Calculations on the reactant-side complex (gas-phase ligand exchange, MoH$_{3}$Cl + AlH$_{3}$ → MoH$_{4}$ + AlH$_{2}$Cl) (triplet) with ωB97X-D3(BJ) yield an Al–Cl distance (bond formed in the reaction) of 4.84 angstrom and an Al-Cl MBO (bond formed on reaction) of 0.00. With ωB97X-D3(BJ), we obtain for the gas-phase conversion of Al(CH3)Cl2 to AlCl3 via protonolysis by HCl with release of CH4 an Al-Cl distance (new bond, first product) of 2.07 angstrom, a Mayer bond order of the new Al-Cl bond in the first product of 1.27, a Hirshfeld charge q(Al) in the first product of 0.54 e, a length of the newly formed H–C bond in the second product of 1.10 angstrom and a second-product Mayer bond order for the newly created H–C bond of 1.00. Calculations on the ligand-exchange pathway from AlHCl$_{2}$ + BH$_{3}$ to AlH$_{2}$Cl + BH$_{2}$Cl in the gas phase with ωB97X-D3(BJ) yield a reacting Al-Cl bond length in reactant 1 of 2.08 angstrom, a Mayer bond index for the Al-Cl bond that reacts in the first reactant of 1.23, a Hirshfeld partial charge on the Al atom of the first reactant of 0.54 e, a R_B–H (reacting bond in reactant 2) of 1.20 angstrom, a Mayer bond order (MBO) of the reactive B–H bond in the second reactant of 0.98 and a Hirshfeld (stockholder) charge of boron in the second reactant of 0.18 e.